Simulation summary

At the r2SCAN level, 3C-SiC (F-43m) with As on 3.7% of the C sites (1.8×10²¹ cm⁻³) (periodic array of neutral dopants, at the undoped r2SCAN lattice, no spin-orbit coupling) (remark: not checked against measurements) shows an electron Fermi energy (E_F − E_c) with the donors replaced by host atoms and their electrons compensated by jellium of 0.712 eV.
At the HSE06 level, Cl on O's site in amorphous In-Ga-Zn oxide (In:Ga:Zn = 10:1:1) (mean over sites) (remark: a learned potential made the glass; not checked against measurements; some sites trap no further electrons; some of its traps are shallow in r2SCAN, and may ionise in a larger cell) shows a (+/-) defect level below the bottom of the conduction band of -0.86 eV.
At the HSE06 level, interstitial Ar in ferroelectric LiTaO3 [R3c] (remark: the carriers may be the host's own; a lower state may be missing; the guest may have taken a host atom's site; the host's gap is unsure; this method missed its lab check) shows a (2+/0) defect level above the top of the valence band of 1.80 eV and a (2+/0) defect level below the bottom of the conduction band of 3.69 eV.
According to ωB97M-V/SMD//B3LYP-D4 with 12 explicit outer waters, the solution-phase equilibrium H2PO2⁻ + [Co(H2O)6]²⁺ ⇌ [Co(H2PO2)(H2O)5]⁺ + H2O (solvent: water) (ligand, in any protonation state: hypophosphite) (remark: this method missed its lab check; the method's mean absolute error on like measurements is 1.8 log units) has a lg K for complex formation at 25 °C of 2.8 and a Δ_rG⦵(25 °C) of -15.9 kJ/mol.
According to HISS, fluorine substituting for oxygen in amorphous InGaZnO4 (at an O site originally bonded to Zn at 1.91 Å, In at 2.16 Å, In at 2.16 Å, In at 2.29 Å) (remark: a learned potential made the glass; not checked against measurements; one site in one model) has an O vacancy filling energy relative to ½F2 (q = 0 empty, q = +1 filled, E_F at the CBM, negative if exothermic) of -4.53 eV and an O vacancy filling energy relative to ½F2 (q = +2 empty, q = +1 filled, E_F at the CBM, negative if exothermic) of -6.09 eV.
At the HSE06 level, Mo_Al in ordered Sc0.125Al0.875N [Cm] (an ordered alloy, on the 2a site with 4 N neighbours at a mean 1.91 Å, with the pure elements as reservoirs) (remark: a hybrid suits this metal reservoir poorly; not checked against measurements) shows a formation energy (charge -1, Fermi level at VBM) of 8.69 eV and a formation energy (charge -2, Fermi level at VBM) of 13.91 eV.
According to a collision-limit estimate on ωB97M(2)//PBE0-D3(BJ), the gas-phase reaction Ta(OEt)5 → Ta(OEt)4 + OEt (remark: not checked against measurements) has an upper limit of log10 k∞ (k∞ in s⁻¹) at 200 °C of -27.4, an upper limit of log10 k∞ (k∞ in s⁻¹) at 300 °C of -18.9 and an upper limit of log10 k∞ (k∞ in s⁻¹) at 400 °C of -12.9.
At the r2SCAN level, Cu [Fm-3m] (in uniaxial strain normal to (100), lateral lattice held) (remark: past the first instability in r2SCAN) shows a length of the most stretched Cu–Cu bond at 30% tensile strain of 2.930 Å, a length of the most stretched Cu–Cu bond at 33% tensile strain of 2.973 Å, a length of the most stretched Cu–Cu bond at 36% tensile strain of 3.016 Å, a length of the most stretched Cu–Cu bond at 39% tensile strain of 3.059 Å and a length of the most stretched Cu–Cu bond at 42% tensile strain of 3.103 Å.
At the PBEsol on r2SCAN+rVV10 geometries level, a free-standing rutile (P42/mnm) TiO2(001) slab with 10 cation layers (2×2 cell, with 4 NH3 taken up on each face per 84 Å² cell) (remark: not checked against measurements; sensitive to the arrangement of H) shows an absolute electrostatic potential energy difference between the vacuum regions on either side of the slab of 0.01 eV.
At the PBEsol level, cleavage through a sheet of Sc on Co sites in the (0001) plane of Co [P63/mmc] (4.78 Sc per nm² or 1 per 4 primitive cells of the plane, neutral cell, cut between atomic planes 1.98 Å apart) (remark: not checked against measurements) shows an energy per unit cross-sectional area to cleave into two relaxed surfaces of 4.01 J/m^2.
At the PBEsol (partly with r2SCAN force constants) + T-matrix and Boltzmann transport level, Bi_Zn in ZnO (charge +1, no free-carrier scattering, averaged over directions) (remark: the same calculation in r2SCAN missed its lab check on dopants that give free carriers; the defect's scattering is probably a little low) shows a lattice thermal conductivity (LTC) with 1 × 10^17 defects/cm^3 at T = 300 K of 46.2 W m⁻¹ K⁻¹, a phonon heat conductivity for 1 × 10¹⁸ defects per cubic centimetre at 300 K of 44.8 W m⁻¹ K⁻¹, a lattice thermal conductivity κ_l (300 K, 1e19 defects/cm³) of 38.3 W m⁻¹ K⁻¹, a κ_ph (T = 300 K, N_def = 1 × 10²⁰ cm⁻³) of 23.1 W m⁻¹ K⁻¹ and a lattice thermal conductivity κ_L (300 K, 1e21 defects/cm³) of 7.73 W m⁻¹ K⁻¹.
At the transition-state theory with Eckart tunneling on r2SCAN-D4//ωB97X-D3(BJ) level, the gas-phase reaction Si(CH3)3(OCH3) + Si(NH2)4 → Si(CH3)3(NH2) + Si(NH2)3(OCH3) (second reactant: a molecular model of an amino group; surface modeled: silicon nitride) (remark: not checked against measurements; part of the path wasn't followed, so the barrier may be higher) shows a base-10 logarithm of the limiting high-pressure rate constant k_∞ in cm³ molecule⁻¹ s⁻¹ at 100 °C of -28.7, a base-10 logarithm of the limiting high-pressure rate constant k_∞ in cm³ molecule⁻¹ s⁻¹ at 200 °C of -26.2, a base-10 logarithm of the limiting high-pressure rate constant k_∞ in cm³ molecule⁻¹ s⁻¹ at 300 °C of -24.5 and a base-10 logarithm of the limiting high-pressure rate constant k_∞ in cm³ molecule⁻¹ s⁻¹ at 400 °C of -23.3.
According to r2SCAN, Pt_Ga in GaN (net spin 1 μB at charge +2 and 2 μB at charge +1) (remark: such values missed their lab check) has a ΔE_rel at q = +2, initial geometry q = +1 of 0.39 eV, an electron–phonon coupling strength (Huang–Rhys factor) in charge state +2, from the geometry of charge state +1 of 12, a ħΩ (charge +2, +2/+1 configuration coordinate) of 23 meV, a ΔE_rel at q = +1, initial geometry q = +2 of 0.45 eV, an electron–phonon coupling strength (Huang–Rhys factor) in charge state +1, from the geometry of charge state +2 of 13 and a ħΩ (charge +1, +2/+1 configuration coordinate) of 26 meV.
According to r2SCAN-D4//ωB97X-D3(BJ), the gas-phase dissociative electron attachment e⁻ + SiEt(OMe) → SiEt⁻ + OCH3 (remark: not checked against measurements) has a reaction threshold energy from thermochemistry at 0 K of 3.37 eV.
At the r2SCAN on r2SCAN+rVV10 geometries level, Sc substituting for Al paired with O substituting for N at the 180° domain wall on (10-10) in wurtzite AlN (the zigzag inversion boundary IDB*, charge +1, defect at (0.333, 0.667, 0) and (0.333, 0.667, 0.5) of the non-polar parent's cell, one defect per 93 Å² of wall) (remark: not checked against measurements; uncorrected for its images' field, which can attract the wall) shows a defect–domain-wall binding energy (positive = attractive) of 0.130 eV and a magnitude of the energy change of the defect from one domain to the other of 0.291 eV.
According to RPBE on rescaled rev-vdW-DF2 geometries, nickel incorporated at one Si lattice site 4.4 Å beneath the Si-terminated (111) surface of TiSi2 (C54) (axes a < b < c) (remark: the same calculation in rev-vdW-DF2 missed its lab check on pure metals; the clean surface is partly reconstructed) has a formation energy of substitutional Ni with respect to elemental solid Si and ferromagnetic bulk Ni of 0.59 eV.
According to ωB97M-V//ωB97X-D3(BJ), the gas-phase dissociation Ru(allyl)Br(CO)2⁻ → Ru(allyl)(CO)2 + Br⁻ (remark: not checked against measurements) has a reaction energy for dissociation at 0 K of 1.29 eV.
According to rev-vdW-DF2 on r2SCAN+rVV10 geometries, the reaction Si-O + HBr → Si-Br + H-O of one molecule with one Si-O bond in amorphous SiO2 (mean over 3 typical bonds) (remark: the same calculation in r2SCAN+rVV10 missed its lab check on reaction energies; a learned potential made the glass; at some sites the attacked bond doesn't fully break) has a Δ_rE relative to the infinitely separated molecule and glass, negative if exoergic of 1.22 eV.
At the HSE06 level, C_Bi in α-Bi2Te3 (remark: spin-orbit coupling matters here, and is left out; this method missed its lab check) shows a (+/0) defect level above the top of the valence band of 0.03 eV, a (+/0) defect level below the bottom of the conduction band of 0.81 eV, a (0/-) defect level above the top of the valence band of 0.72 eV and a (0/-) defect level below the bottom of the conduction band of 0.12 eV.
At the HSE06 level, a Si dangling bond (backed by two Ge and one Si) with added OH near the interface of HfO2/SiO2 on Si0.75Ge0.25(001) strained to Si (0.6 Å into the Si0.75Ge0.25 from interface 4, the lower (001) face of Si0.75Ge0.25 against SiO2) (remark: one site in one model; shallow levels aren't counted; a lower structure may be missing) shows a q (E_VBM ≤ E_F ≤ E_CBM, Si0.75Ge0.25) of 0.00 e.
According to rev-vdW-DF2, an adlayer of NH3 on Si-terminated CoSi2(111) (1.12 nm² cell) (remark: not checked against measurements) has a ΔE_ads per adsorbate (mean, 0.9 nm^-2, negative = exothermic) of -0.87 eV and a ΔE_ads per adsorbate (mean, 3.6 nm^-2, negative = exothermic) of -0.52 eV.
According to HSE06, Fe_i in monoclinic HfO2 (charge 0, spin 1, about C1 symmetry, nucleus: O with 4 Hf at 2.16 to 2.32 Å and 1 Fe at 2.41 Å, 2.41 Å from the atom with the most spin) has an isotropic hyperfine interaction with the oxygen-17 nucleus of -15.0 MHz, an anisotropic ¹⁷O hyperfine coupling constant b (A∥ = a + 2b) of -3.20 MHz, a spin-up minus spin-down electron count in the atom's Voronoi cell of 0.028 electrons, a net s-electron spin within the atom's projector augmented-wave sphere of 0.003 electrons and an atomic p spin population ρ_p (PAW sphere) of 0.027 electrons.
At the RPBE-D3(0) on r2SCAN+rVV10 geometries level, one H2 molecule on free-standing monolayer h-BN with a triangular nine-atom hole (six B and three N) whose 9 rim atoms each carry one H (remark: r2SCAN+rVV10 missed its lab check on the few such cases measured) shows a physisorption energy (negative if bound) of -0.111 eV.
At the rev-vdW-DF2 level, breakdown of CH3C(C)CCH2 already adsorbed on ruthenium (0001) into CH3CC* and CH2C* (remark: this method missed its lab check) shows a forward barrier E_a,fwd, referenced to the adsorbed reactant of 0.90 eV.
At the ωB97M-V//ωB97X-D3(BJ) level, the gas-phase dissociative ionization e⁻ + RhH(chd) → Rh(chd)⁺ + H + 2 e⁻ (chd: 1,3-cyclohexadiene) (remark: not checked against measurements) shows a reaction threshold energy from thermochemistry at 0 K of 8.76 eV.
At the HSE06 (relaxed in HSE06) level, interstitial molecular O2 in amorphous indium gallium oxide (In:Ga = 1:1) (at a site beside a void where it rests at charge 0 as a triplet O2 molecule, with O bonded to no metal, and O bonded to no metal) (remark: a learned potential made the glass; not checked against measurements, and a related check on crystals missed; one site in one model) shows an effective correlation energy U_eff of 0.59 eV.
At the r2SCAN level, the V_O–V_O complex in ZrSiO4 [I41/amd] (charge 0) (remark: such values missed their lab check) shows an O 1s ΔBE (initial state, defective minus perfect crystal, 2-atom average at 2.4 Å from the defect center) of -0.15 eV, an O 1s ΔBE (initial state, defective minus perfect crystal, 2-atom average at 2.5 Å from the defect center) of 0.04 eV, an O 1s ΔBE (initial state, defective minus perfect crystal, 2-atom average at 3.1 Å from the defect center) of 0.24 eV, an O 1s ΔBE (initial state, defective minus perfect crystal, 4-atom average at 3.8 Å from the defect center) of 0.07 eV and an O 1s ΔBE (initial state, defective minus perfect crystal, 2-atom average at 4.0 Å from the defect center) of 0.02 eV.
At the HSE06 on r2SCAN geometries level, a Zn atom (bonded to 5 O at 2.03 to 2.09 Å) in amorphous In-Ga-Zn oxide (In:Ga:Zn = 1:1:2) (defect-free, quenched sample 2) (remark: such values missed their lab check; a learned potential made the glass) shows a C_Q(⁶⁷Zn) of 18.1 MHz.
At the LC-ωPBE-D3(BJ)/SMD//B3LYP-D4 level, the aqueous oxidation of the Si-Si bond of Si(OH)-Si across the dimer of a nine-atom cage cut from Si(100) and capped with H (a cluster model of silicon) by HO2⁻ (3 further explicit waters, etchant at 1 mol/L, multistep oxidation) (remark: this method missed its lab check) shows a complexation free energy at 25 °C (reactant complex minus separated reactants) of -19.6 kJ/mol, a first transition-state free energy referenced to the reactants at infinite separation (silicon–oxygen bond formation, 25 °C) of 22.8 kJ/mol, a free energy ΔG of the reaction intermediate referenced to infinitely separated reactants (adduct, 25 °C) of 7.3 kJ/mol, a free energy of the second transition state (Si–O bond forming, Si–Si and O–O bonds breaking, hydrogen transfer) with respect to the isolated reactants at 25 °C of 35.5 kJ/mol and a ΔG(separated reactants → product complex) at 25 °C of -503.4 kJ/mol.
According to PBE0-D3(BJ)//ωB97X-D3(BJ), the product complex of the gas-phase ligand exchange Cu(hfac)(vtms) + AlH3 → CuH(vtms) + AlH2(hfac) (singlet; hfac: hexafluoroacetylacetonate, vtms: vinyltrimethylsilane, SiC5H12) (remark: not checked against measurements) has a ΔH(298 K) relative to separated reactants of -190.6 kJ/mol.
According to rev-vdW-DF2//r2SCAN+rVV10, the reaction MoOF4 → MoOF3* + F* (opening one of the surface's Si-Si bonds) on dimerized Si(100)-(2×1) surface saturated with one H atom per dimer atom (1.18 nm² cell) (remark: not checked against measurements) has an energy change of reaction from isolated reactants to adsorbed products of -0.33 eV.
At the transition-state theory on ωB97M(2)//PBE0-D3(BJ) with Lindemann falloff level, the gas-phase reaction AlH2(dmap) → AlH(CH3N(CH3)CH2CH(CH2)O) + H2 (dmap: 1-dimethylamino-2-propoxide) (remark: the same calculation in ωB97M-V missed its lab check on main-group rates) shows a log10 of the rate coefficient in s⁻¹ at 300 °C with N2 as bath gas at 100 Pa of -11.8.